Q: What does r2SCAN give for orthorhombic B2Co3Mn [Fmm2]?
A: The largest atomic moment is 2.81 μB, the magnetisation is 1.45 T, the size of the spin polarisation at Fermi level is 21 % and the lead of parallel spins over the best other order is 73 meV per magnetic atom.

Q: What does r2SCAN+rVV10 give for rhombohedral MgMnTe3V [R3m]?
A: The density is 5.35 g/cm³, the energy above competing phases is 93 meV/atom and the cohesive energy is 3.60 eV/atom.

Q: What does diffusion Monte Carlo on cohesion (with LDA's fixed nodes, against r2SCAN) give for Cs2IBr [R-3m]?
A: The correction by diffusion Monte Carlo to the cohesive energy is 0.16 eV per atom.

Q: What does r2SCAN give for hexagonal CuF8Na6 [P-6m2]?
A: The largest atomic moment is 0.74 μB, the magnetisation is 0.00 T and the lead of parallel spins over the best other order is -1.9 meV per magnetic atom.